We ran PBE+D3(BJ) on InSe<sub>4</sub>V in Pmn2<sub>1</sub> (-0.8% biaxial strain in the (001) plane) and found that its lattice constant a is 3.437 Å, its lattice constant b is 6.684 Å, its lattice constant c is 11.38 Å, its density is 6.120 g/cm³, its mean distance to the nearest neighbour is 2.510 Å and its shortest distance from V to its first shell of neighbours is 2.395 Å.
We ran PET-OMAD-S (machine-learned potential) on ordered Ga<sub>0.25</sub>Al<sub>0.75</sub>Sb<sub>0.5</sub>As<sub>0.5</sub> in R3m and found that its elastic constant C44 is 27.77 GPa, its Poisson's ratio (Hill average) is 0.268, its Vickers hardness (empirical estimate) is 4.597 GPa, its longitudinal speed of sound in a polycrystal is 4.698 km/s, its transverse speed of sound in a polycrystal is 2.644 km/s and its elastic Debye temperature is 295.9 K.